Pb6Sn2Se3Te5 (No. 38), neutral lead interstitial, supercell of 32 atoms / HSE06 / theoretical HOMO-LUMO gap 0.000 eV
Ge5Si (No. 157), carbon incorporated on the silicon sublattice, 1 of 6 replaced / PBEsol / theoretical HOMO-LUMO gap 0.000 eV
In7GaAsSb7 (No. 8), phosphorus incorporated on the antimony sublattice (site 1 of 7), 1 of 21 replaced / SG4 / theoretical HOMO-LUMO gap 0.000 eV
zirconium trisulfide, chlorine incorporated on the sulfur sublattice (3-fold site) in a sheet, dopant: Cl, 16.7% / LDA / theoretical HOMO-LUMO gap 0.000 eV
MgMoN2 (magnesium molybdenum nitride) (No. 194), gadolinium incorporated on the molybdenum sublattice, 1 of 8 replaced / HSE12s / theoretical HOMO-LUMO gap 0.000 eV
In3Al3NP5 (No. 156), mercury incorporated on the indium sublattice (next to 3 N and 1 P), dopant: Hg, 16.7% / PBEsol / theoretical HOMO-LUMO gap 0.000 eV
ordered CoGe0.375Si0.625 (No. 146), iridium incorporated on the cobalt sublattice (site 3 of 4), 1 of 16 replaced / HSE06 / theoretical HOMO-LUMO gap 0.000 eV
scheelite-type calcium molybdate, chromium incorporated on the calcium sublattice, 1 of 4 replaced / r2SCAN / theoretical HOMO-LUMO gap 0.706 eV
ordered Ge0.25Si0.75 (No. 25) / WC / theoretical HOMO-LUMO gap 0.138 eV
intermetallic CaAgBi (No. 36), magnesium incorporated on the silver sublattice, 1 of 8 replaced / HSE06 / theoretical HOMO-LUMO gap 0.000 eV
FeBi2F8 (iron bismuth fluoride) (No. 12), neutral vacant fluorine site (2-fold site), supercell of 33 atoms / HISS / theoretical HOMO-LUMO gap 2.327 eV / net μ_spin per cell 11 μ_B / largest atomic spin magnetic moment 3.575 μ_B
NaGaGeO4 (No. 82), neutral interstitial fluorine atom, supercell of 35 atoms / PBEsol+D3 / theoretical HOMO-LUMO gap 0.918 eV